[HSE06] Au7Cu (Fm-3m): lowest zone-center optical phonon frequency (negative if imaginary) = 44.47 cm^-1
[PBEsol+D3(BJ)] GaAlSeS (P3m1): lowest zone-center optical phonon frequency (negative if imaginary) = 71.51 cm^-1